[r²SCAN] FeCoGe₄ [P4/nbm]: net spin moment = 0.00 Bohr magnetons per atom
[r²SCAN] LaScHfO₅ [Pbam]: net spin moment = 0.00 Bohr magnetons per atom
[r²SCAN] BaHfSnTe₅ [I4/mmm] (remark: the magnetic order is undecided): net spin moment = 0.03 Bohr magnetons per atom
[r²SCAN] Mg2ZrCr [P21/m]: net spin moment = 0.00 Bohr magnetons per atom
[r²SCAN] MnGaSi [P4/nmm]: net spin moment = 0.00 Bohr magnetons per atom
[r2SCAN+rVV10] InGa3As4 [P-43m]: net spin moment = 0.00 Bohr magnetons per atom
[HSEsol] Rb₂ZnSb₂Te₅ [Pnnm]: net spin moment = 0.00 Bohr magnetons per atom
[r2SCAN+rVV10] Ti₃NbP₅ [Pmmn] (remark: the magnetic order is undecided): net spin moment = 0.13 Bohr magnetons per atom